Computed values

| crystal | space group | case | method | remark | substitution energy E_sub [eV] |
|---|---|---|---|---|---|
| CaP₃Rh₄ | P4/mmm | Fe_{Rh}, 1 in every 16 substituted | hybrid DFT (HSE06) | - | 2.04 |
| Cl₆Na₂SnSr | R3 | Zn_{Na} (site 1 of 2), 1 in every 8 substituted | SevenNet-0 (machine-learned potential) | - | 2.09 |
| Ga3Al2P5 | C2 | Si substituting for P (site 3 of 3), 1 in 15 | DFT (r2SCAN) | - | 2.43 |
| Ta3AlC2 | P63/mmc | Zr substituting for Ta (3-fold site), 1 in 24 | PET-OMAD-S (machine-learned potential) | - | -0.39 |
| CaV2O6 | C2/m | C substituting for O (site 3 of 3), 1 in 18 | DFT (r2SCAN) | - | 8.29 |
| CuNiSiSr | P6̄m2 | Ag_{Cu}, 1 in every 8 substituted | SG4 | doubtful: it includes the strain energy of another functional's geometry | 0.52 |
| Ga4NP2As | Pm | Se substituting for N, 1 in 4 | DFT (r2SCAN) | - | -0.84 |
| ScAl2CNO | R-3m | La substituting for Sc (next to 6 C), 1 in 6 | PET-OMat-S (machine-learned potential) | - | 3.14 |
| AsFeMn | P6̄2m | Ge_{As} (next to 6 Fe and 3 Mn), 1 in every 9 substituted | hybrid DFT (HSE06) | doubtful: it includes the strain energy of another functional's geometry | -0.11 |
| NiV2Se6 | C2/m | Ti substituting for V, 1 in 6 | r²SCAN+rVV10+SOC | doubtful: it includes the strain energy of another functional's geometry | -1.03 |
| ordered ZrTa₀.₅Nb₁.₅N₃ | Pm | P_{N} (next to 3 Nb and 3 Zr), 1 in every 12 substituted | DFT-PBEsol | doubtful: it relaxed to a cell whose proportions differ from the given one's by over 8% | 3.51 |
| ZrTiTe4 | P2/m | S substituting for Te (next to 1 Ti and 2 Zr), 1 in 16 | rVV10 | - | -1.18 |
| BaTa2O6 | C2/m | Nb substituting for Ta, 1 in 12 | DFT (r2SCAN) | doubtful: the cell isn't fully relaxed | 0.59 |
| perovskite barium metastannate | - | Ru_{Sn}, 1 in every 8 substituted | DFT (LDA) | doubtful: it includes the strain energy of another functional's geometry | 2.51 |
| CaIrPtSi₂ | Cmme | Ag_{Ir}, 1 in every 6 substituted | DFT (LDA) | doubtful: it includes the strain energy of another functional's geometry | 1.88 |
| stannite Cu₂HgSe₄Sn | - | substitutional vanadium impurity at the tin site, 1 in every 5 substituted | DFT (r2SCAN) | - | -0.64 |